Computed values

compound; symmetry; case; theory; remark; result
CoPtNi2Si5; #156; Ge-for-Si substitution (site 5 of 5), 1 of 20 replaced; r2SCAN+SOC; -; average DOS within approximately ±0.4 eV of the Fermi level 0.364 states/eV per atom
chalcopyrite ZnSnP2; I-42d; Zr substituting for Zn, 1 in 10; r2SCAN+D3(BJ); -; "net spin magnetic moment per cell 2 Bohr magnetons; maximum local spin moment 0.700 Bohr magnetons"
TiTaMo2; #123; neutral antisite Mo on the Ta sublattice, 32-atom supercell, referenced to the pure elements; r2SCAN+SOC; -; formation enthalpy -0.04 eV
Y2Se3; C2/c; (010) surface, 6.0 Å film; SevenNet-0+D3(BJ) (machine-learned potential); doubtful; surface energy 0.70 J/m²